Computed values

crystal & symmetry & case & functional & remark & result \\
\hline
Ag$_2$AlBO$_4$ & I-4 & - & r²SCAN & - & atomic volume 10.9 Å³ per atom \\
Ba3Ti2VO8 & P-3m1 & - & r2SCAN+U & has imaginary modes & largest imaginary phonon frequency -74 cm^-1; upper limit of the phonon spectrum 890 cm^-1; highest long-wavelength LO phonon frequency ω$_{LO}$ 880 cm^-1 \\
rhombohedral GdOF & - & calculated at 300 K & r²SCAN & - & κ$_L$,a 7.8 W/(m·K); lattice thermal conductivity κ$_l$ in the b direction 7.8 W/(m·K); phonon thermal conductivity parallel to c 4.9 W/(m·K) \\
Rb$_2$Pb(SeO$_4$)$_2$ & R-3m & n-type carriers & r2SCAN + spin-orbit coupling & - & maximum power factor divided by relaxation time at 300 K 4.9 ×10¹⁰ W/(m K² s); maximum power factor divided by relaxation time at 600 K 10 ×10¹⁰ W/(m K² s); maximum power factor divided by relaxation time at 900 K 13 ×10¹⁰ W/(m K² s) \\